rutile GeO2 (001) surface, 10.2 Å thick film | HSE06@PBE | E_vac − E_VBM 8.38 eV
BP [P63/mmc], sheet, 2 layers | LDA | E_vac − E_VBM 5.57 eV
InGaZnO4 (11-20) surface [R3m], 6.6 Å thick film | vdW-DF-cx | E_vac − E_VBM 6.36 eV
LiSbO2 [P4mm], sheet, 1 layer | rVV10 (remark: doubtful) | E_vac − E_VBM 5.03 eV
CdHgZnSe3 [P3m1], (11-20) surface, 8.6 Å film | PBEsol | E_vac − E_VBM 5.64 eV
CrSiTe3, neutral Si-on-Cr antisite in a sheet, 30-atom cell | HSE06 (remark: doubtful: the step to a band edge, which was taken from another method's bands, may not hold here) | E_vac − E_VBM 4.72 eV
Cd2SeTe [P3m1], (11-20) surface, 6.8 Å film | PBE | E_vac − E_VBM 5.62 eV
CdZnO2 [P3m1], (11-20) surface, 13.5 Å film | PBEsol0 | E_vac − E_VBM 6.99 eV
WSeS [P-3m1], 2D sheet, layer count 5 | PBE+D3(BJ) (remark: doubtful) | E_vac − E_VBM 4.41 eV
ordered Ge0.5Si0.5O2 (100) surface [C2/m], 8.7 Å thick film | PBEsol | E_vac − E_VBM 6.41 eV
BAlN2 (11-20) surface [P3m1], 8.6 Å thick film | PBE+D4 | E_vac − E_VBM 5.14 eV
ordered Ga0.5Al0.5As0.75Sb0.25 (11-20) surface [R3m], 10.2 Å thick film | PBEsol | E_vac − E_VBM 4.92 eV